HSE06 hybrid DFT run on interstitial H near the pseudomorphic Al0.25Ga0.75As/GaAs(001) interface, 5.6 Å into the Al0.25Ga0.75As from interface 1, bonded to 1 As + 1 Ga at charge +1, bonded to 1 Al at charge -1 (remark: one site in one model; its depth differs with its charge) finished: nearest-neighbor distance of the H atom, to Al, charge state -1 = 1.690 Å